Simulation summary

1. Sr2Cu2ZrS5 (space group C2/m), temperature: 900, bands: hse06, doping: 19: Boltzmann transport at a constant relaxation time (r²SCAN's bands fitted to HSE06's, with spin-orbit coupling) thermopower at 900 K for 10¹⁹ cm⁻³ hole doping within the constant scattering time approximation 503 uV/K, conductivity effective mass m*c for 10¹⁹ cm⁻³ p-type doping at 900 K 1.11 m_e, complexity factor at 900 K under 10¹⁹ cm⁻³ hole doping 1.9, power factor S²σ at optimal hole doping at 900 K for a relaxation time of 10 fs 42.2 μW/(cm K²), maximum p-type power factor along the best axis at 900 K (τ = 10 fs) 60.1 μW/(cm K²), p-type PF_best/PF_worst at 900 K and the optimal doping for the best axis 6.3
2. AuBa2In5 (space group Cmcm, no. 63): r²SCAN density 7.21 g/cm3, E_hull (compound itself excluded from the hull) 49 meV atom⁻¹, cohesive energy (E_coh) 3.02 eV/atom, DOS at the Fermi level 0.37 per eV per atom
3. Cd2SeTe3Zn2 (space group C2, no. 5): r²SCAN+rVV10 density 5.73 g/cm3, E_hull (compound itself excluded from the hull) 23 meV atom⁻¹, cohesive energy (E_coh) 2.61 eV/atom
4. ordered Sc0.25Al0.75N (space group Cm, no. 8): a thermal average over PBEsol's bands (fitted to HSE06's) m*_cond (electrons, HSE06 bands) 0.328 m_e
5. MgZn4S5 (space group P3m1): Boltzmann equation in r²SCAN+rVV10 ratio of κL in the most conductive direction to that in the least conductive at room temperature (Boltzmann transport, r²SCAN) 1.89, 300 K lattice thermal conductivity (LTC) in the lowest-κ direction from r2SCAN Boltzmann transport calculations 12.68 W m-1 K-1, mean relative phonon linewidth at room temperature (BTE, r2SCAN) 1.54 %, average κL at room temperature (BTE, r2SCAN) 20.17 W m-1 K-1
6. Ga2Ir (space group Fddd, no. 70): r²SCAN+rVV10 density 11.47 g/cm3, E_hull (compound itself excluded from the hull) 147 meV atom⁻¹, cohesive energy (E_coh) 4.90 eV/atom, DOS at the Fermi level 0.43 per eV per atom
7. CoCu2Sc8 (space group C2/m, no. 12): r²SCAN, from the optical spectrum Drude plasma frequency 1.49 eV
8. CuSb(11-22) slab (space group P63/mmc, no. 194): r²SCAN work function Φ 4.56 eV